r²SCAN+rVV10 run on rhombohedral Sm3CeRb3Se8 (space group R-3m) (remark: 4f levels left out) finished: energy above the ground-state hull = 29 meV per atom, density ρ = 4.93 g cm⁻³
r2SCAN run on orthorhombic Pt3NaO6 (space group Cmmm) finished: mean atomic volume = 12 A^3/atom